Calculated properties

When an N atom (in C2H6N; bonded to 2 C, and to Ti of the surface) of the adsorbed product of the step SiH(NMe2)3 → SiH(NMe2)2* + NMe2* on bare TiN(100) (coverage 0.86 per nm²) is calculated with PBEsol ΔSCF on r2SCAN+rVV10 geometries (remark: not checked against measurements; the program warned about the relaxation's electronic state; the product may have lower forms), the core-level N 1s binding-energy shift (relative to N bonded to 2 C and Si in gaseous SiH(NMe2)3, after adding the adsorbate-free surface's work function) is -3.12 eV. We ran DD-RSH-CAM on Cu_Nb in ferroelectric lithium niobate [R3c] and found that its distance from the Cu atom to its nearest neighbour, O (charge 0) is 1.95 Å, its displacement of the Cu atom from the lattice site (charge 0) is 0.52 Å, its distance from the Cu atom to its nearest neighbour, O (charge -3) is 1.98 Å, its displacement of the Cu atom from the lattice site (charge -3) is 0.07 Å, its distance from the Cu atom to its nearest neighbour, O (charge -4) is 2.07 Å and its displacement of the Cu atom from the lattice site (charge -4) is 0.17 Å. When Ru(CO)4* on CO-precovered Ru(0001), 7.9 CO nm⁻² (slab area 1.02 × 10⁻¹⁴ cm² per cell) is calculated with RPBE//rev-vdW-DF2 (remark: the same calculation in rev-vdW-DF2 missed its lab check on clean surfaces; a ligand is bound by another atom than usual; an adsorbed state may be short-lived; it may split as it lands), the change in adsorption energy from the clean surface (positive if weaker) is 1.79 eV. When vacancy-mediated K diffusion in orthorhombic MoN (molybdenum mononitride) [Pnma] (replacing molybdenum, paired with a molybdenum vacancy, with b < c < a) is calculated with DFT-r2SCAN (remark: not checked against measurements; the perfect host can distort, which makes this less sure; a structure wasn't relaxed in its final electronic state), the solute-vacancy binding energy (positive if they attract) is 0.98 eV. We ran r2SCAN with half a core hole on an O atom (neighbours Ga at 1.87 Å (which has 4 O), Ga at 2.04 Å (6 O), In at 2.08 Å (5 O)) in amorphous InGaZnO_x (In/Ga/Zn molar ratio 1/4/1) (non-defective cell, melt-quench realization 2, spectrum broadened by 1 eV, photon energies calibrated using the experimental ZnO peak) (remark: not checked against measurements; a learned potential made the glass) and found that its peak cross-section of the O K-edge absorption (1st of 3 peaks) is 1.38 Mb, its peak cross-section of the O K-edge absorption (2nd of 3 peaks) is 0.84 Mb and its peak cross-section of the O K-edge absorption (3rd of 3 peaks) is 0.53 Mb. We ran rev-vdW-DF2 on the band of the symmetric C-H stretch of CH2 bonded to C and N (one mode per cell) at the reacting site after the step O-H* + (O)2Hf(NEtMe)2* → (O)3Hf(NEtMe)* + HNEtMe (earlier: Hf(NEtMe)4 binds at O-H and loses NEtMe as HNEtMe, then the grafted group loses NEtMe as HNEtMe to another O-H) on a-SiO2 terminated by OH at an areal density of 4.1 nm⁻² (computational cell 1.5 nm² in area) (remark: not checked against measurements; one small patch, and a learned potential made the glass; the product may have lower forms) and found that its infrared intensity (per cell, field normal to the surface) is 14 km/mol. When Pt_Nb in hexagonal NbB2 (niobium diboride) [P6/mmm] is calculated with optB86b-vdW on r2SCAN geometries (remark: not checked against measurements), the solution energy (against bulk Pt and bulk Nb) is 3.75 eV. When an N atom (bonded to 2 C and Si, and to Ti of the surface; one of 2 alike) of intact adsorbed SiMe2(NMe2)2 on clean anatase TiO2(101) surface (adsorbate coverage of 0.86 per nm²) is calculated with HSE06 ΔSCF on r2SCAN+rVV10 geometries (remark: not checked against measurements), the core-level N 1s binding-energy shift (relative to N bonded to 2 C and Si in gaseous SiMe2(NMe2)2) is 1.04 eV. When monoclinic (P21/c) ZrO2 with Y on 6.25% of the cation sites and H on 3.12% of the anion sites (stress-free, one quasi-random Zr30Y2O62H2 cell) is calculated with DFT-HSE06 (remark: not checked against measurements), the mean optical permittivity is 4.47. We ran HSE06+rVV10 on r2SCAN+rVV10 geometries on one Cs atom on free-standing monolayer 1H-WS2 with O in place of one S of the upper face (where it lands from above, in a periodic sheet of 81 atoms) (remark: the spin state depends on the k-mesh) and found that its highest filled level relative to the vacuum (on the atom's side) is -3.20 eV and its lowest empty level relative to the vacuum (on the atom's side) is -2.96 eV. When the In_Ga–Zn_Ga pair in monoclinic gallium(III) oxide (charge 0, spin 1/2, on the Ga site with 4 O at a mean 1.84 Å and the Ga site with 6 O at a mean 2.00 Å, about Cs symmetry, nucleus: Ga with 6 O at 1.88 to 2.10 Å, 4.35 Å from the atom with the most spin, mean of 2 alike) is calculated with PBEsol on HSE06 geometries (remark: the isotropic part lacks core polarization), the isotropic ⁶⁹Ga hyperfine coupling a is -7.24 MHz and the axial ⁶⁹Ga hyperfine coupling b (A∥ = a + 2b) is 0.95 MHz. We ran ωB97X-D3(BJ) on the first-order saddle point on the gas-phase protolysis pathway from Al(CH3)2Cl + CH3SH to Al(CH3S)(CH3)Cl + CH4 (on the S = 0 spin surface) and found that its Al-C distance (breaking bond) is 2.09 Å, its Al-C Mayer bond order (breaking bond) is 0.72, its H-S distance (breaking bond) is 1.60 Å, its H-S Mayer bond order (breaking bond) is 0.52, its Al-S distance (forming bond) is 2.34 Å and its Al-S Mayer bond order (forming bond) is 0.68. When layered hexagonal (held flat) GaN with Mg on 16.7% of the cation sites and Hf on 16.7% of the cation sites (clamped to the wurtzite phase's (0001) plane at +2% biaxial strain, one quasi-random Ga32Mg8Hf8N48 cell) is calculated with HSE06 on r2SCAN+rVV10 geometries (remark: this method missed its lab check), the computed band gap (counting any defect levels) is 2.6 eV. We ran transition-state theory on HSE06-D3(BJ)//r2SCAN+rVV10 on the reaction B(C2H5)3(g) → B(C2H5)2* + C2H5* (dissociative adsorption; B(C2H5)2 goes to the N atom and C2H5 to the Al atom) at two bonded surface atoms (bare Al and bare N) on clean AlN(11-20) surface (simulation box cross-sectional area: 1.07 nm2) (remark: r2SCAN+rVV10 missed its lab check on barriers) and found that its log10 of the rate constant of crossing the barrier in s⁻¹ (from the adsorbed state, 1100 °C) is 11.0, its log10 of the rate constant of crossing the barrier in s⁻¹ (from the adsorbed state, 1350 °C) is 11.3 and its log10 of the rate constant of crossing the barrier in s⁻¹ (from the adsorbed state, 1600 °C) is 11.6. We ran DD-PBE0 on HSE06 geometries on the F_O–F_O pair in cubic yttria (charge state -1, total spin 1/2, approximate point group C1) and found that its net spin on all the F atoms is 0.00 electrons, its net spin on all the O atoms is 0.35 electrons and its net spin on all the Y atoms is 0.65 electrons. We ran rev-vdW-DF2 on an ordered monolayer of the amine C4H11N (R-NH2 → RNH2*, R = butyl) on clean rutile SnO2 (110) surface (coverage 2.33 molecules nm⁻², 1 per surface cell) (remark: sensitive to the slab's thickness) and found that its number of gauche bonds in the tails is 0 per cell, its mean number of bonds to the surface is 1 per molecule and its bond length from the molecule's N to the surface's Sn is 2.26 Å. We ran harmonic transition-state theory on optB88-vdW//rev-vdW-DF2 on the reaction AlH3(N(CH3)3)* → AlH2(N(CH3)3)* + H* on Al/Ir-terminated IrAl(110) precovered with 3.9 Al per nm² (slab area 1.02 × 10⁻¹⁴ cm² per cell) (remark: the same calculation in rev-vdW-DF2 missed its lab check on clean surfaces' barriers; the barrier may be far too high, as the path may not begin at the reactant's lowest pose; the saddle has no imaginary mode on a rigid slab; an earlier saddle may be higher; may be too fast, as any rise to the separated fragments isn't counted) and found that its log10 of the reaction probability per collision from the gas (300 °C) is 0.0. We ran PBEsol on rescaled r2SCAN geometries on a free-standing 0.22 nm thick (110) film of Ru2Al3 [I4/mmm] (1 atomic layer) (remark: this method missed its lab check on elements' work functions) and found that its work function is 4.72 eV. When a Cl atom (bonded to Ge of the surface) of the adsorbed product of the step SiCl3* → SiCl2* + Cl* (earlier: Si2Cl6 dissociates at its bond to SiCl3; SiCl3 = trichlorosilyl) on bare Ge(100) slab with p(2×2) dimer buckling (adsorbate coverage of 0.78 per nm²) is calculated with r2SCAN ΔSCF on r2SCAN+rVV10 geometries (remark: not checked against measurements; the product may have lower forms), the core-level Cl 2p3/2 binding-energy shift (relative to Cl bonded to Si in gaseous Si2Cl6) is -3.38 eV, the initial-state part of the Cl 2p3/2 shift (relative to Cl bonded to Si in gaseous Si2Cl6) is -1.22 eV and the final-state (screening) part of the Cl 2p3/2 shift (relative to Cl bonded to Si in gaseous Si2Cl6) is -2.16 eV. We ran rev-vdW-DF2 on an ordered monolayer of the alcohol C4H10O (R-OH → RO* + H*, R = butyl, H* on a surface anion) on bare wurtzite ZnO(10-10) (coverage 4.47 molecules nm⁻², 3 per surface cell) (remark: not checked against measurements; protons moved, so the layer isn't quite the equation's product) and found that its reaction energy per molecule (from the uncoated surface and the gas, negative if favourable) is -1.60 eV and its reaction energy per area (from the uncoated surface and the gas, negative if favourable) is -7.2 eV/nm². We ran DFT-r2SCAN on an ordered substitutional alloy with Al occupying 1/8 of the In sites in InP (indium phosphide) [F-43m] (neutral In7AlP8 supercell, space group F-43m, (111)[11-2] shear, all other stress components relaxed) and found that its distance between the In-P neighbours that the load stretches most (at 17.5% shear strain) is 2.608 Å, its distance between the In-P neighbours that the load stretches most (at 21% shear strain) is 2.619 Å, its distance between the In-P neighbours that the load stretches most (at 24.5% shear strain) is 2.633 Å, its distance between the In-P neighbours that the load stretches most (at 28% shear strain) is 2.647 Å, its distance between the In-P neighbours that the load stretches most (at 31.5% shear strain) is 2.663 Å and its distance between the In-P neighbours that the load stretches most (at 35% shear strain) is 2.681 Å. When vacancy-mediated Rh diffusion in trigonal W2C (ditungsten carbide) [P-31m] (substitutional on the W site, paired with V_W) is calculated with PBEsol on r2SCAN geometries (remark: the same calculation in r2SCAN missed its lab check), the activation energy of diffusion at a fixed vacancy concentration is 2.65 eV. We ran r2SCAN-D4//ωB97X-D3(BJ) on SiH3N(CH3)2 + BBr3 → SiH2BrN(CH3)2 + BHBr2 (gas-phase ligand exchange) (remark: not checked against measurements) and found that its activation enthalpy at 298 K (from separated reactants, singlet path) is 20.6 kJ/mol. When rutile TiO2 with 1 In for Ti and 1 Ta for Ti in 16 formula units (lowest arrangement found, stress-free, space group Cm) is calculated with r2SCAN+rVV10 (remark: not checked against measurements; the rutile cell can't hold a distortion that may lower it), the mean bond length of Ti is 1.956 Å, the shortest bond of Ti is 1.846 Å, the effective coordination number of Ti is 5.9, the largest displacement of Ti from its ideal site is 0.08 Å, the mean bond length of In is 2.111 Å and the shortest bond of In is 2.100 Å. When O bound to the N vacancy in tetragonal Ti2CN [I4_1/amd] (O coordinated by 6 Ti) is calculated with r2SCAN+rVV10 on rescaled r2SCAN geometries (remark: not checked against measurements; the lowest interstitial has a host atom off its site, which may take a high barrier to reach; in the undisturbed crystal it would dissolve less, bind to vacancies much more strongly and perhaps move faster), the binding energy of interstitial O to the vacancy (positive if they attract, without zero-point energy) is 5.79 eV and the binding energy of interstitial O to the vacancy (positive if they attract, with zero-point energy from r2SCAN) is 5.80 eV. We ran DFT-r2SCAN on antipolar orthorhombic (Pbca) ZrO2 with Y on 3.12% of the cation sites, Gd on 3.12% of the cation sites and compensating vacancies on 1.56% of the O sites (stress-free, one quasi-random Zr30YGdO63 cell) (remark: not checked against measurements) and found that its energy relative to the polar Pca21 phase is -5.3 meV per formula unit. We ran r2SCAN with HSE06 band edges on Pd_i in cubic ordered Ga0.75Al0.25P [P-43m] (ordered compound, μ_i set to the pure elements) (remark: a lower state may be missing; not checked against measurements) and found that its formation energy with Fermi level in mid gap is 1.21 eV and its most stable charge with Fermi level in mid gap is 0.00 e. We ran DFT-PBEsol on perovskite SrZrO3:Mg,La (1 Mg_Zr + 2 La_Sr per 8 f.u.) (lowest-energy configuration found, zero stress, space group P1, pseudocubic axes with a ≤ b ≤ c) (remark: the same calculation in r2SCAN+rVV10 missed its lab check; the cell is polar, so this may be a frozen ferroelectric's response) and found that its soft-mode frequency along a is 117 cm-1, its soft-mode frequency along b is 151 cm-1, its soft-mode frequency along c is 150 cm-1, its soft-mode share of the ionic permittivity along a is 0.10, its soft-mode share of the ionic permittivity along b is 0.09 and its soft-mode share of the ionic permittivity along c is 0.09. We ran r2SCAN+rVV10//rev-vdW-DF2 on Ir(C2H4)2(acac) adsorbed on Ir(211) precovered with 7.7 NH per nm² (1.82 nm² cell, acac: acetylacetonate) (remark: the same calculation in rev-vdW-DF2 missed its lab check on clean surfaces) and found that its adsorption energy (negative if bound) is -1.77 eV. We ran r2SCAN + Landauer transport on W substituting for Al at the Σ7 (321)[-111] symmetric tilt grain boundary in CsCl-type RuAl (1.0 solute atoms per nm²) (remark: this method missed its lab check on pure metals' clean boundaries; the solute hardly binds there; the solute's site lies off the boundary plane; may not be converged) and found that its specific resistance added to the clean boundary's is 0.25 fΩ m², its specific resistance is 1.37 fΩ m², its mean electron reflection probability is 65.2 % and its Landauer conductance per area is 0.4752 ×10¹⁵ S/m². We ran rev-vdW-DF2 on HCl adsorbed on Si-terminated IrSi(011) (axes b < a < c) precovered with 5.1 OH per nm² (slab area 1.57 × 10⁻¹⁴ cm² per cell) (remark: this method missed its lab check on clean surfaces) and found that its adsorption energy (negative if bound) is -0.45 eV and its change in adsorption energy from the clean surface (positive if weaker) is -0.11 eV. When a C atom (in a molecule with no bond to the surface; bonded to 3 H and C; one of 2 alike) of intact adsorbed SiMe3(NEt2) on Al2O3 (amorphous, 7.2 surface OH per nm²) (adsorbate coverage of 0.90 per nm²) is calculated with PBEsol ΔSCF on r2SCAN+rVV10 geometries (remark: not checked against measurements; one small patch, and a learned potential made the glass; the surface is metastable, as it has a lower form), the core-level C 1s binding-energy shift (relative to C bonded to 3 H and C in gaseous SiMe3(NEt2)) is -0.50 eV.